Calculations on KPbPtBr₆ [P1] with r2SCAN+rVV10 yield a hole effective mass at 19 degrees from the direction perpendicular to the ab plane of 2.5 m₀, a hole effective mass along a direction 15° from [1−10] of 4.2 m₀ and a hole effective mass along a direction 13° from [110] of 43 m₀.

With DFT-r2SCAN, we obtain for TaCuGe [Pnma] (remark: metallic, and in good metals electrons carry most of the heat) a B/G ratio of 2.24, a longitudinal sound velocity of 4.97 km s⁻¹, a transverse sound velocity of 2.63 km s⁻¹, a v_m of 2.94 km s⁻¹, a Debye temperature T_D of 358 K and a lower limit of lattice thermal conductivity of 0.95 W/(m K).